Simulation summary

HfMoO4 in Cmmm, No. 65 | r2SCAN (remark: the magnetic order is undecided) | maximum local magnetic moment 1.16 Bohr magnetons | spontaneous magnetization 0.32 T | energy of the lowest non-ferromagnetic order relative to the ferromagnetic state 2 meV per magnetic atom
V3InN in Pm-3m, No. 221 | r2SCAN | maximum local magnetic moment 1.27 Bohr magnetons | spontaneous magnetization 0.00 T | absolute DOS spin polarization at E_F 0.00 % | energy of the lowest non-ferromagnetic order relative to the ferromagnetic state -63 meV per magnetic atom
Ra3RuO7 in P4/mbm, No. 127 | r2SCAN (remark: the magnetic order is undecided) | maximum local magnetic moment 0.15 Bohr magnetons | spontaneous magnetization 0.00 T | absolute DOS spin polarization at E_F 90 % | energy of the lowest non-ferromagnetic order relative to the ferromagnetic state 1 meV per magnetic atom
Sr2P in R-3m | r2SCAN (remark: the magnetic order is undecided) | maximum local magnetic moment 0.07 Bohr magnetons | spontaneous magnetization 0.07 T | absolute DOS spin polarization at E_F 30 %